DFT results

## CsAuBrCl₂ in I4/mmm
r²SCAN+rVV10 results
formation energy: -1.21 eV per atom

## iron gallium selenide (FeGa₂Se₄) in P4̄2c
r²SCAN+rVV10 results
formation energy: -0.59 eV per atom